DFT (r2SCAN) predicts that yttrium copper silicide (Y2CuSi3) (P-6m2) has a magnetic moment of 0.00 μB/atom.